Calculated properties

At the PBEsol with ACBN0's U's level, Al$_2$MgO$_4$ spinel (space group Fd-3m, cubic) shows an average p-shell U value of the most electronegative anion from the ACBN0 functional of 9.8 eV. According to PBEsol with ACBN0's U's, BiZn2VO6 (space group P-1) has an average p-shell U value of the most electronegative anion from the ACBN0 functional of 6.4 eV.